With PBEsol ΔSCF on r²SCAN+rVV10 geometries, we obtain for a surface Ge atom (bonded to 2 Si and Ge, and to Hf of the adsorbate; 0.2 Å below the adsorbate-free surface's top heavy atom; one of 2 alike) beside intact adsorbed HfCl4 on uncovered (100) face of Si0.5Ge0.5, reconstructed into asymmetric dimers with primitive (2×2) periodicity (surface coverage 0.82 nm⁻²) (remark: its lab check passed, but had no case like this; one random arrangement of the alloy; a 3p hole stands in for the 3d one) a Ge 3d5/2 core-level binding energy (CLBE, from the surface's pre-adsorption vacuum level, aligned to one measured peak) of 33.50 eV and a Ge 3d5/2 BE shift from the substrate signal of -0.42 eV.

Calculations on a surface Ge atom (bonded to H and 2 Ge, and to O of the adsorbate; level with the adsorbate-free surface's top heavy atom) beside reacted RuO4 (split into GeHO3Ru (with GeH from the slab, on Ge) and O (on Ge)) on Ge(100)-(2×1), with one H on each dimer atom (coverage 0.78 per nm²) with HSE06 ΔSCF on r²SCAN+rVV10 geometries (remark: its lab check passed, but had no case like this; a 3p hole stands in for the 3d one; other products may be lower) yield a Ge 3d5/2 core-level binding energy (CLBE, from the surface's pre-adsorption vacuum level, aligned to one measured peak) of 34.21 eV and a Ge 3d5/2 BE shift from the substrate signal of 0.51 eV.